Simulation summary

Crystal	Symmetry	Method	Lowest optical-branch frequency at the BZ center (negative for an imaginary mode) [1/cm]
MgTl2Se4	P-42m	DFT (PBEsol)	34.97
Mg₂AgH₅	Cmcm, #63	PBE0-1/3	-340.9